Simulation summary

GGA-PBEsol predicts that a random distribution of Ti on the Zr sublattice of zirconium(III) nitride (ZrN) in Fm-3m (24% of Zr sites, equivalent to 12.0 per 100 total lattice sites) has a minimum interatomic distance r_min for Ti-Ti pairs of 3.02 angstrom, a shortest Ti–Zr distance of 3.06 angstrom, a shortest Ti–N distance of 2.10 angstrom, a minimum interatomic distance r_min for Zr-Zr pairs of 3.09 angstrom, a shortest Zr–N distance of 2.17 angstrom and a minimum interatomic distance r_min for N-N pairs of 2.99 angstrom.